Simulation summary

Formula	Symmetry	Method	Result
FePO4·H2O	C2/c	r²SCAN+U	AFM–PM transition temperature T_N 33 K; magnetic ordering temperature in the mean-field approximation 63 K; Curie-Weiss temperature θ_CW -107 K; magnon bandwidth 8.8 meV; maximum magnon propagation speed 4.0 km s⁻¹; slowest magnon speed 1.0 km s⁻¹
Mg3Ga2Cl8	C2/m	r²SCAN+SOC	energy separation of the spin-split valence bands 0.00 meV; valence-band linear Rashba/Dresselhaus spin-splitting coefficient 0.00 eV Å; conduction-band spin splitting Δ_c 0.00 meV; coefficient α of the linear-in-k spin splitting in the conduction band 0.00 eV Å
C10H8Cl2Fe	C2/c	r²SCAN+rVV10	DOS effective mass m_d* of the conduction band 5.2 m₀; conduction-band effective DOS at 300 K 3e+20 per cm³; energy separation between the two lowest conduction bands 0.10 eV; density-of-states mass m_d* for holes 31 m₀; hole effective density of states (Nv) at 300 K 4.3e+21 per cm³; energy offset between the first and second valence bands 0.00 eV
Pd13Ga5	C2/m	r2SCAN	elastic tensor component C11 252 GPa; elastic tensor component C12 152 GPa; elastic tensor component C13 115 GPa; elastic tensor component C22 245 GPa; elastic tensor component C23 140 GPa; elastic tensor component C33 223 GPa